DFT results

With DFT-LDA, we obtain for Ta2WGe3Si3 (C2) a density of states within about 0.2 eV of the Fermi level of 0.274 states/eV per atom.